| formula | symmetry | case | functional | remark | result |
|---|---|---|---|---|---|
| Nb2CrRu3 | No. 166 | - | DFT-PBEsol | - | ρ 10.21 g/cc; nearest-neighbor distance averaged over all atoms 2.574 Å; length of lattice vector a 5.116 Å; cell parameter along the c axis 11.65 Å; mean bond length at the Ru site for 12-fold coordination 2.714 Å |
| Sc2Ta3C4 | C2/m | - | MACE-MPA-0 (machine-learned potential) | - | G_Hill 130.1 GPa; E_VRH 321.3 GPa; Hill-averaged Poisson ratio 0.235; speed of sound (longitudinal, polycrystalline) 6.176 km/s; transverse sound velocity v_t of the polycrystalline aggregate 3.634 km/s; Debye temperature derived from elastic moduli 513.2 K |
| LaIn2Sn | No. 123 | Sr_La center, 1 in 8 | DFT-HSE06 | - | substitution energy 1.08 eV |
| Ba3SrPt3 | No. 148 | (11-20) face, 9.3 Å film | DFT-PBEsol | - | computed band-gap energy 0.00 eV |
| CaRu2C2 | No. 139 | (100) face, 3.8 Å film | r²SCAN+SOC | - | WF 4.27 eV |
| Sn5Ge8C | No. 8 | Ge_Sn[0] center (site 1 of 5), 42-atom cell, from the pure elements | DFT-PBEsol | - | defect formation enthalpy ΔH_f 0.79 eV |
| Mo3ReS7Te | No. 6 | - | rVV10 | - | length of lattice vector a 5.646 Å; unit-cell parameter b 3.277 Å; cell parameter along the c axis 12.71 Å |
| Ir3RhAl4 | No. 139 | (100) face, 10.6 Å film | DFT-HSE06 | doubtful | density of states N(E) averaged over approximately E_F ± 0.2 eV 0.237 states/eV per atom |
| Zr2Nb2CN | No. 99 | Hf_Zr center (next to 1 N), 5.56% Hf | DFT-HSE06 | - | density of states N(E) averaged over approximately E_F ± 0.4 eV 0.422 states/eV per atom |
| ZnPbF6 | R-3 | (11-20) surface, 13.1 Å film | vdW-DF2 | - | electron affinity χ 7.65 eV |
| Ti4In3 | No. 176 | - | DFT-r2SCAN | - | density of states N(E) averaged over approximately E_F ± 0.4 eV 0.938 states/eV per atom |
| Sr3LaAg2Zn2 | No. 8 | - | PET-MAD-S 1.6 (machine-learned potential) | - | compression modulus 33 GPa |
| Hf3Ru2Ni | No. 123 | (110) face, 4.5 Å film | optPBE-vdW | - | density of states N(E) averaged over approximately E_F ± 0.2 eV 0.616 states/eV per atom |
| YSc3In2N6 | C2 | neutral Sc vacancy (site 2 of 3), 36-atom cell, from the pure elements | mBEEF | doubtful: it includes the strain energy of another functional's geometry | defect formation enthalpy ΔH_f 9.07 eV |
| Ti2TaSb | No. 123 | - | SOGGA | - | computed band-gap energy 0.00 eV |
| TiV5Pt2 | P-4m2 | - | MACE-MPA-0 (machine-learned potential) | - | formation enthalpy -0.47 eV atom⁻¹ |